Calculated properties

WTaO$_{4}$ (Cmmm) was studied in DFT (PBE), where its formation enthalpy equals -2.2 eV/atom.